Formula & Case & Theory & Remark & log10(k/s⁻¹) from the adsorbed state at 25 °C & log10(k/s⁻¹) from the adsorbed state at 250 °C & log10(k/s⁻¹) from the adsorbed state at 600 °C \\
\hline
amorphous SiO$_2$ with a surface OH concentration of 4.1 × 10¹⁴ cm⁻² & etch step (*O)2SiF2 + HF(g) + NH3(g) → (*O)SiF3 + *OH + NH3(g) (HF breaking the Si-O back bond, with NH3 as the proton's relay; once the site has reacted with 1 HF), starting geometry around one Si atom: Si-F bonds of 1.57 and 1.57 Å, Si-O bonds of 1.61 and 1.61 Å, in a cell of 1.45 nm² & transition-state theory on rev-vdW-DF2//r2SCAN+rVV10 & r2SCAN+rVV10 missed its lab check on barriers; one patch of a glass that a learned potential made; one site of one small amorphous model; the products lie above the transition state; the surface is metastable, as it has a lower form & 0.0 & 5.6 & 8.5 \\